Simulation summary

r2SCAN+rVV10 run on In2 Pd1 Pt1(110) surface (space group Fm-3m) finished: work function = 4.67 eV
HSE run on F2 Ga1 H5 N2 (space group Aem2) finished: calculated min. direct gap = 5.62 eV